First-principles data

Formula  Symmetry  System  Method  Remark  Result
bare GaSb(110)  -  etch step *SbH + HF(g) → F (on 1 Ga) + *SbH-H (HF splitting its H-F bond; once the site has reacted with 1 HF), 1.58 nm² cell  HSE06-D3(BJ)//r2SCAN+rVV10  not checked against measurements  activation barrier (from the adsorbed state) 1.15 eV; transition-state energy (relative to the separated reactants) 0.53 eV; reverse barrier 0.48 eV
reaction Si3H8* → SiH3SiH2* + SiH3* on Ru/Si-terminated CsCl-type RuSi(110) precovered with 7.2 Cl per nm²  -  0.97 nm² of surface per periodic cell  RPBE//rev-vdW-DF2  the surface itself rearranges; the layer rearranges into a higher form than its reference, and a lower one may exist; the clean surface was searched harder than the layer; only an estimate, as no saddle converged  energy of the transition state less that on the clean surface, both relative to the gas 1.71 eV
clean iridium (111) surface  -  ordered monolayer of the phosphonic acid C7H9O3P (R-PO(OH)2 → RPO3H* + ½ H2, R = benzyl), coverage 4.49 molecules nm⁻², 2 per surface cell  rev-vdW-DF2  this kind of calculation missed its lab check  monolayer thickness (from the uncoated surface's top atom to the molecules', not counting H) 7.7 Å
hydrogen-terminated GaN(0001) surface  -  neutral S atom on N's site, θ_H = 0.75 ML, cell area 1.05 nm²  r2SCAN+rVV10  the polar slab has an unscreened field; the reference has a trapped carrier, so it depends on that one's depth  Bader charge of the S atom (in the second atomic layer) -1.02 e; Bader charge of the S atom (in the fourth atomic layer) -1.06 e; Bader charge of the S atom (in the sixth atomic layer) -1.06 e
isolated slab with 6 metal-atom layers built from bulk P21/c ZrO₂ in the (1̄11) orientation  -  bare 2×1 supercell of 89 Å² with 1 Si substituting for Zr, dopants in cation layer 2 from the surface  r2SCAN on r2SCAN+rVV10 geometries  not checked against measurements  solution energy (taking up α-cristobalite and giving off monoclinic ZrO2) 2.119 eV per Si; change on doping in the vacuum-level step (face near the dopants minus far face) -0.06 eV
an extra Mg atom in amorphous MoN  -  relaxed from the largest voids, mean over sites  r2SCAN  a learned potential made the glass  Bader charge of Mg (at the easiest hop's saddle) 1.69 e; Bader volume of Mg (at the easiest hop's saddle) 4.7 Å³; magnetic moment of Mg (at the easiest hop's saddle) 0 μB; distance from Mg to its nearest atom (at the easiest hop's saddle) 1.97 Å
antiparallel CdI₂-type ZnI₂ bilayer along the AbC AcB → AbC BaC sliding path  -  stacking order: bottom → top, anions: uppercase  optB86b-vdW  not checked against measurements; sensitive to the choice of valence shells  energy of a shear domain wall (Frenkel-Kontorova model) 0.422 eV/nm; energy of a tensile domain wall (Frenkel-Kontorova model) 0.768 eV/nm; width of a tensile domain wall (Frenkel-Kontorova model) 5.22 nm
AlN(0001) with H₂O adsorbed on a quarter of the first-layer Al atoms and OH on all the others  -  N atom (bonded to 2 C and Hf; accepting an H bond from O; one of 3 alike) of intact adsorbed Hf(NMe2)4, adsorbed at a surface density of 1.00 × 10¹⁴ per cm²  PBEsol ΔSCF on r2SCAN+rVV10 geometries  not checked against measurements; the slab has an unscreened polarization field; the surface is metastable, as it has a lower form; at best metastable, as a reacted form is lower  core-level N 1s binding-energy shift (relative to N bonded to 2 C and Hf in gaseous Hf(NMe2)4) -0.38 eV
MeOH adsorbed on bare WC(0001), ending in W  -  non-dissociative adsorption, θ = 1.14 nm⁻²  r2SCAN+rVV10  -  deformation energy of the surface 0.06 eV; deformation energy of the adsorbate 0.02 eV; interaction energy of the deformed adsorbate and surface -1.09 eV; nonlocal dispersion term of the adsorption energy -0.24 eV; zero-point energy change on adsorption 0.05 eV; highest harmonic wavenumber of the adsorbate 3679 cm-1
β-Si3N4  P63/m  Ge on Si's site next to P on Si's site, net spin 1 μB at charge 0 and 0 μB at charge -1, in a metastable form at charge -1  DD-r2SCAN + one-dimensional multiphonon theory with HSE06 coupling  one charge is never the lowest (negative U); such values missed their lab check badly, and real capture can be far faster  direct multiphonon capture cross-section at 300 K (electron capture at charge 0) 1.4e-14 cm²
rutile TiO₂:Zn (1 Zn_Ti + 1 Zn_i per 8 f.u.)  -  most stable of the configurations tested, unstressed P1 structure, axes as in ideal rutile with a ≤ b  PBEsol  the same calculation in PBEsol on the r2SCAN+rVV10 structure missed its lab check; functionals give different forms of the rutile cell  optical permittivity along a 5.41; optical permittivity along b 5.76; optical permittivity along c 6.61
In-Ga-O in the amorphous phase (In:Ga at. ratio 2:1)  -  In atom (bonded to 6 O; to 5 O without the defect; 2.71 Å from the defect) at interstitial H (charge -1; as a hydroxyl; nearest metals In at 2.5 Å, In at 2.7 Å, In at 2.7 Å, In at 2.7 Å and In at 2.8 Å)  HSE06 on r2SCAN geometries  such values missed their lab check, which had only other elements; a learned potential made the glass; metals trap two of the electrons, and in HSE06 such forms are almost never as stable as charge +1; includes a lasting rearrangement of the glass  quadrupole coupling C_Q of ¹¹⁵In 163 MHz
CH₃CH(CH₃)OH* dissociation to CH₃CH(CH₃)O* + H* on CH₃/Ru(0001) with 5.9 CH₃ species/nm²  -  1.02 nm² of surface per periodic cell  harmonic transition-state theory on rev-vdW-DF2  this method missed its lab check on clean surfaces' barriers; may be too fast, as any rise to the separated fragments isn't counted  log10 of the forward rate constant in s⁻¹ (200 °C) 8.9; log10 of the forward rate constant in s⁻¹ (300 °C) 9.6; log10 of the forward rate constant in s⁻¹ (400 °C) 10.1
reaction Ni(dmap)2* → Ni(CH3N(CH3)CH2C(CH3)O)(dmap)* + H* on Al/Ni-terminated NiAl(110) precovered with 4.9 Al(CH3) per nm²  -  1.64 nm² cell, dmap: 1-dimethylamino-2-propoxide  harmonic transition-state theory on r2SCAN+rVV10//rev-vdW-DF2  the same calculation in rev-vdW-DF2 missed its lab check on clean surfaces' barriers; close to its periodic image, so may depend on the cell's size; the barrier may be too high, as the path starts above the reactants' lowest state  log10 of the backward rate constant in s⁻¹ (300 °C, per site at unit coverages) 8.1
(Sc, F) co-substituted perovskite BaZrO₃ (1 Sc on Zr sites and 1 F on O sites per 8 formula units)  -  most stable of the arrangements considered, mechanically free, symmetry Pm, pseudocubic a, b, c from shortest to longest  r2SCAN+rVV10  not checked against measurements; its symmetry isn't settled  lattice constant a 4.184 Å; lattice constant b 4.188 Å; lattice constant c 4.199 Å; volume per formula unit 73.58 Å³; mean bond angle at the anions that join octahedra 175.6 degrees
amorphous In-Ga-Zn oxide (In:Ga:Zn = 10:1:1)  -  In atom (bonded to 6 O at 2.07 to 2.46 Å) (the higher in coupling of 2 such), defect-free, quenched sample 7  r2SCAN  such values missed their lab check, which had only other elements; a learned potential made the glass  quadrupole coupling C_Q of ¹¹⁵In -261 MHz; field-gradient asymmetry η 0.65
diamond (carbon)  -  Ge substitutional adjacent to a B substitutional, q = 0, S = 1/2, approximately C_3v symmetry  HSE06  -  net spin on all the B atoms 0.29 electrons; net spin on all the C atoms 0.52 electrons; net spin on all the Ge atoms 0.19 electrons
Ga-Zn-O in the amorphous phase (Ga:Zn at. ratio 2:1)  -  Ga atom (bonded to 4 O; 3.63 Å from the defect) at interstitial H (charge -1; as H on metal; nearest metals Ga at 1.6 Å, Zn at 1.9 Å, Ga at 3.0 Å, Ga at 3.3 Å and Ga at 3.6 Å)  LAK on r2SCAN geometries  such values missed their lab check; a learned potential made the glass; usually not the lowest form at this charge; includes a lasting rearrangement of the glass  quadrupole coupling C_Q of ⁷¹Ga 11.6 MHz
In-Zn-O in the amorphous phase (In:Zn at. ratio 1:2)  -  O atom (bonded to 1 In and 3 Zn; 2.95 Å from the defect) at interstitial H (charge +1; as a hydroxyl; nearest metals Zn at 2.5 Å, Zn at 2.5 Å, Zn at 2.7 Å, Zn at 2.7 Å and In at 2.8 Å)  LAK on r2SCAN geometries  such values missed their lab check; a learned potential made the glass; the sign means little, as η is near 1  quadrupole coupling C_Q of ¹⁷O 1.26 MHz
monoclinic hafnium dioxide  No. 14  Li interstitial adjacent to a Mg-for-Hf substitution, charge 0, spin 1/2, about C1 symmetry, nucleus: Hf with 7 O at 2.03 to 2.23 Å, 2.18 Å from the atom with the most spin  HSE06  this charge is never the stable one; the isotropic part lacks core polarization  isotropic ¹⁷⁷Hf hyperfine coupling a -17.2 MHz; axial ¹⁷⁷Hf hyperfine coupling b (A∥ = a + 2b) -0.75 MHz
polar orthorhombic HfO₂ with Ce substituting for 12.5% of the cations  -  (001)-oriented film at +2% epitaxial strain, biaxial, one Hf₂₈Ce₄O₆₄ special quasirandom structure, uniform switching through the Pbcm phase, oxygen ions passing through the cation planes  LDA  not checked against measurements  switching barrier 156.8 meV per formula unit; energy of the reversed state relative to the start, with the dopants left in place -0.3 meV per formula unit; spontaneous polarization (half the charge switched along c) 72.0 μC/cm²
In-Ga-O in the amorphous phase (In:Ga at. ratio 3:1)  -  O atom (bonded to 3 In; 2.65 Å from the defect) at interstitial H (charge -1; as a hydroxyl; nearest metals In at 2.3 Å, In at 2.4 Å, In at 2.7 Å, In at 2.9 Å and In at 2.9 Å)  HSE06 on r2SCAN geometries  such values missed their lab check; a learned potential made the glass; metals trap two of the electrons, and in HSE06 such forms are almost never as stable as charge +1  quadrupole coupling C_Q of ¹⁷O 3.86 MHz
In-Zn-O in the amorphous phase (In:Zn at. ratio 1:5)  -  Zn atom (bonded to 4 O; to 5 O without the defect; 3.88 Å from the defect) at interstitial H (charge -1; as a hydroxyl; nearest metals Zn at 2.3 Å, Zn at 2.3 Å, Zn at 2.6 Å, In at 2.6 Å and In at 2.6 Å)  r2SCAN  not checked against measurements; a learned potential made the glass; metals trap two of the electrons, and in HSE06 such forms are almost never as stable as charge +1; without the cell's charged background, about 0.2 eV higher per unit of positive charge; with the core hole its sign may differ  initial-state Zn 1s binding-energy shift (relative to its element's mean in the defect-free film) 0.49 eV; initial-state Zn 1s binding-energy shift (relative to the same atom without the defect) 0.20 eV
antipolar orthorhombic Pbca HfO₂ with cation fractions of 12.5% scandium and 6.25% molybdenum  -  zero pressure, one Hf₂₆Sc₄Mo₂O₆₄ SQS  LDA  not checked against measurements  energy relative to the polar Pca21 phase -11.5 meV per formula unit
amorphous phase of In-Ga-Zn-O with 2:3:1 cation stoichiometry  -  Ga atom (bonded to 5 O; 3.25 Å from the defect) at an O vacancy (charge 0; the missing O was bonded to 2 In and 2 Ga; nearest metals Ga at 1.6 Å, In at 1.8 Å, In at 2.5 Å, Ga at 2.8 Å and Zn at 2.9 Å)  r2SCAN  not checked against measurements; a learned potential made the glass; with the core hole its sign may differ  initial-state Ga 1s binding-energy shift (relative to its element's mean in the defect-free film) 0.20 eV; initial-state Ga 1s binding-energy shift (relative to the same atom without the defect) 0.16 eV
beta-gallia  -  Li interstitial adjacent to a Zn-for-Ga substitution, charge +1, spin 1/2, on the Ga site with 4 O at a mean 1.84 Å, about C1 symmetry, nucleus: O with 3 Ga at 1.88 to 2.03 Å, 2.31 Å from the atom with the most spin  HSE06  -  net p spin on the atom (in its PAW sphere) 0.282 electrons
a-InGaZnO₄ (6.9 OH/nm²)  -  band of the bend of OH bonded to Ga and W (mixed with the symmetric Ga-O stretch of OH bonded to Ga and W; the 2nd highest in wavenumber of 3 such; one mode per cell) at the reacting site after the step O-WF5* + H2O → O-WF4(OH)* + HF (earlier: WF6 binds at O-H and loses F as HF), cell covering 1.2 square nanometres  PBEsol  not checked against measurements; one small patch, and a learned potential made the glass; the product may have lower forms  infrared intensity (per cell, field normal to the surface) 4.9 km/mol
YAG (Y3Al5O12)  Ia-3d  Ir on Y's site  r2SCAN  this charge state isn't settled  Bader charge of the Ir atom (defect charge 0) 1.42 e
free-standing (110) slab of zinc blende (F-43m) GaN, 10 cation layers thick  -  2×2 slab supercell, top and bottom each binding 3 HF per 57 Å² cell, (hkl) in the 4.5 × 4.5 × 4.5 Å setting  r2SCAN on r2SCAN+rVV10 geometries  not checked against measurements; sensitive to the arrangement of H  magnitude of the difference between its faces' vacuum levels 0.01 eV
hydroxylated α-Al2O3(0001), with 5.1 terminal OH and 5.1 bridging OH per nm²  -  Cl atom (bonded to Al of the surface; accepting an H bond from O) of reacted SiH2Cl2 (split into ClH3OSi (with OH from the slab, with no bond to the surface) and Cl (on Al)), coverage 0.73 per nm²  HSE06 ΔSCF on r2SCAN+rVV10 geometries  its lab check passed, but had no case like this; other products may be lower  core-level Cl 2p3/2 binding energy (from the vacuum level of the adsorbate-free surface, calibrated to one measured line) 204.59 eV
bare Cu(111) surface  -  I atom (bonded to C, and to 3 Cu of the surface) of intact adsorbed CF3I, adsorbed at a surface density of 1.14 × 10¹⁴ per cm²  r2SCAN+rVV10  -  bond length I-C 2.32 Å; shortest bond length I-Cu (to the surface) 2.67 Å; longest bond length I-Cu (to the surface) 2.94 Å; height above the adsorbate-free surface's top heavy atom 2.3 Å
HfSiO4  I41/amd  Y on Hf's site next to interstitial H, charge +1, spin 1/2, about C1 symmetry, nucleus: O with 1 Si at 1.60 Å and 2 Hf at 2.12 to 2.26 Å, 2.63 Å from the atom with the most spin  HSE06  -  isotropic ¹⁷O hyperfine coupling a -1.51 MHz; axial ¹⁷O hyperfine coupling b (A∥ = a + 2b) -6.46 MHz; net spin on the atom (in its Voronoi cell) 0.035 electrons; net p spin on the atom (in its PAW sphere) 0.032 electrons